Simulation summary

[optB88-vdW//r²SCAN+rVV10] amorphous HfO2 with 6.7 OH per nm², reaction O-[C4H12NSi]* + HfI4 → O-HfI3* + [C4H12NSi]I at a full inhibitor layer of bis(dimethylamino)dimethylsilane (bound by SiMe2(NMe2)2 + H* → SiC4H12N* + C2H7N; 1.7 per nm²), 1.19 nm² cell (remark: not checked against measurements; an unconfirmed saddle; one patch of a glass that a learned potential made): transition-state energy (relative to the separated reactants) = 1.09 eV, activation barrier (from the adsorbed state) = 1.87 eV
[ωB97M-V//r²SCAN+rVV10] hydroxylated m-ZrO2(-111), bridging OH coverage 4.5 nm⁻², reaction O-H* + Hf(NMe2)4 → O-Hf(NMe2)3* + HNMe2 (Hf(NMe2)4 = tetrakis(dimethylamido)hafnium) at a full inhibitor layer of butanal (bound by butanal + H* → C4H9O*; 3.0 per nm²), less one molecule per cell,, 1.33 nm² cell (remark: not checked against measurements; an unconfirmed saddle): transition-state energy (relative to the separated reactants) = -1.93 eV, activation barrier (from the adsorbed state) = 0.57 eV, shift of the transition-state energy by the inhibitor (inhibited less uninhibited surface, each at its best site) = 0.70 eV
[HSE06-D3(BJ)//r²SCAN+rVV10] clean a-Al2O3 surface, reaction O-[C4H12NSi]* + HfCl4 → O-HfCl3* + [C4H12NSi]Cl* at a full inhibitor layer of (dimethylamino)trimethylsilane (bound by SiMe3(NMe2) → SiC4H12N* + CH3*; 0.9 per nm²), 1.11 nm² cell (remark: not checked against measurements; from a constrained structure, not a true saddle; one patch of a glass that a learned potential made): transition-state energy (relative to the separated reactants) = -0.16 eV, activation barrier (from the adsorbed state) = 2.52 eV
[r²SCAN+rVV10] bare Mo(110) slab, reaction [C4H9O3P]H* + MoOCl4 → [C4H9O3P]MoOCl3* + HCl at a full inhibitor layer of butylphosphonic acid (bound by BuPO3H2 → PC4H10O3* + ½ H2; 5.9 per nm²), 1.54 nm² cell (remark: not checked against measurements; from a constrained structure, not a true saddle; its electronic state is in doubt): transition-state energy (relative to the separated reactants) = 3.23 eV
[optB88-vdW//r²SCAN+rVV10] bare Cu(111) slab, reaction [C2H3O2]* + Ru(dmbd)(CO)3 → [C2H3O2]Ru(dmbd)(CO)2* + CO (Ru(dmbd)(CO)3 = tricarbonyl(2,3-dimethylbutadiene)ruthenium) at a full inhibitor layer of acetic acid (bound by AcOH → C2H3O2* + ½ H2; 6.7 per nm²), 1.48 nm² cell (remark: not checked against measurements; an unconfirmed saddle): transition-state energy (relative to the separated reactants) = 1.24 eV, activation barrier (from the adsorbed state) = 1.81 eV
[r²SCAN on r²SCAN+rVV10 geometries] amorphous SiOCN with 11 at.% H (Si40O40N18C10H14 model), reaction Si-C + H2 → Si-H + H-C of one molecule with one Si-C bond, at one 1.98 Å bond picked for a low product, with the attacked Si bonded to 3 O and 1 C, and the leaving C to 2 H and 2 Si at angles of 101°, 102° and 140° to the bond (remark: barely checked against measurements; the glass is a bond-switching model; other bonds change too; probably about 0.2 eV too low, to judge by coupled cluster on molecules): transition-state energy (relative to the free gas and the empty glass) = 2.08 eV, activation barrier (from the molecule's lowest state beside the bond) = 2.13 eV
[rev-vdW-DF2 on r²SCAN+rVV10 geometries] fluorosilicate glass (SiOF) with 7% F (modelled as Si36F8O68), reaction Si-O + HF → Si-F + H-O of one molecule with one Si-O bond, at one 1.63 Å bond picked for a low transition state, with the attacked Si bonded to 4 O, and the leaving O to 2 Si at an angle of 132° to the bond (remark: barely checked against measurements; the glass is a bond-switching model; probably about 0.2 eV too low, to judge by coupled cluster on molecules; the highest of 2 saddles): transition-state energy (relative to the free gas and the empty glass) = 0.60 eV, activation barrier (from the molecule's lowest state beside the bond) = 1.03 eV
[HSE06-D3(BJ)//r²SCAN+rVV10] methylated amorphous SiO2 with 2.8 × 10¹⁴ Si-CH3/cm² and 1.4 × 10¹⁴ OH/cm² (SiOCH model), reaction O-H* + Ru(EtCp)2 → O-Ru(EtCp)* + EtCpH (Ru(EtCp)2 = bis(ethylcyclopentadienyl)ruthenium) at a full inhibitor layer of butylphosphonic acid (bound by BuPO3H2 + OH* → PC4H10O3* + H2O; 0.7 per nm²), 1.45 nm² cell (remark: not checked against measurements; one patch of a glass that a learned potential made; the slab may have a lower form): transition-state energy (relative to the separated reactants) = 1.86 eV, activation barrier (from the adsorbed state) = 2.88 eV, shift of the transition-state energy by the inhibitor (inhibited less uninhibited surface, each at its best site) = 0.62 eV, reaction energy (from the separated reactants to the adsorbed products) = 1.11 eV, reaction energy (from the separated reactants to the separated products) = 2.40 eV